DFT results

| Formula | Space group | Case | Theory | Remark | Result | observed |
|---|---|---|---|---|---|---|
| Ni₄SiGe₃ | No. 11 | - | r²SCAN | - | density of states within about 0.4 eV of the Fermi level 0.294 states/eV per atom | - |
| SnSiO₄ | No. 82 | (100) face, t_film = 7.9 Å | PBE | - | ionization potential 8.35 eV | - |
| rhombohedral B4C | R-3m | neutral B vacancy (next to 6 B), 30-atom cell | PBE | - | theoretical gap between filled and empty levels 0.000 eV | - |
| TiSnSe₄ | No. 10 | two-dimensional (2D) nanosheet, 2-layer | LDA | doubtful: it includes the strain energy of another functional's geometry | cleavage energy 0.24 J/m² | - |
| MgSiO3 | - | (001) film, about 7 Å thick, with S for the outermost O | HSE06@PBE | - | ionization potential 6.76 eV | - |
| TiNbGe₄ | No. 22 | - | PBEsol | - | lowest optical phonon at the zone centre (negative if imaginary) 97.57 cm⁻¹ | - |
| GaAlP₂ | - | (11-20)-oriented film, approximately 8 Å thick, {110} in cubic notation, with antimony replacing the outermost phosphorus | vdW-DF | - | ionization potential 4.13 eV | - |
| Ge3Si3N8 | Pm | neutral Ge vacancy (site 2 of 3), 42-atom cell, from the pure elements | PBE+D3 | doubtful: it includes the strain energy of another functional's geometry | defect formation energy 8.56 eV | - |
| In4Ga3P6As | Cm | Sn substituting for P (site 5 of 6), 1 in 12 | PBE+D3 | - | theoretical widest gap near the Fermi level 0.340 eV; theoretical gap between filled and empty levels 0.000 eV | - |
| Y₄AgHg₂In | No. 166 | (11-20) face, t_film = 12.9 Å | r²SCAN+rVV10 | - | theoretical band gap 0.00 eV | - |
| GaAl₂N₃ | No. 186 | neutral N vacancy (next to 3 Al and 1 Ga), simulation box of 48 atoms | r²SCAN | - | net spin moment of the cell 1 μB; largest spin moment on one atom 0.097 μB | - |
| hexagonal GaN | - | - | PBE | - | energy of formation -0.47 eV per atom | formation enthalpy -160 kJ/mol |
| HfNbGe₄ | No. 22 | - | WC | - | volume 16.6 Å³ per atom | - |
| YNbO₄ | No. 13 | (001) face, t_film = 10.5 Å | PBE | doubtful: it includes the strain energy of another functional's geometry | surface energy 0.75 J/m² | - |
| LiAg₂Ga | No. 225 | - | vdW-DF | - | density of states within about 0.4 eV of the Fermi level 0.267 states/eV per atom | - |
| antifluorite Mg₂Si | - | (110) face, t_film = 11.2 Å | r²SCAN | - | theoretical smallest direct gap 0.744 eV | bulk Mg2Si (Fm-3m): smallest direct gap 2.17 eV |